Simulation summary

crystal, space group, theory, μ_0M_s [T]
MnSeO4·5H2O, P-1, r2SCAN+U+rVV10, 0.30